Computed values

Compound & Space group & Case & Functional & Result \\
\hline
HfSnO4 & P-4m2 & at 6 GPa & DFT (r2SCAN) & volume change -3.023 % \\
ZrSn2PtSe8 & P2/m & - & r²SCAN+D3(BJ) & V/N 25.4 A^3/atom \\
AlCo4Mn2Ge & #166 & - & DFT (r2SCAN) & a-axis lattice constant 4.011 Å; c 19.65 Å; density ρ 8.100 g cm⁻³; ⟨d_NN⟩ 2.445 Å \\
CSe2 & P42/mnm & started as P41212 & r²SCAN+rVV10 & density ρ 3.146 g cm⁻³; ⟨d_NN⟩ 1.692 Å; a-axis lattice constant 6.495 Å; c 4.252 Å; minimum C–neighbor distance d_min 1.692 Å \\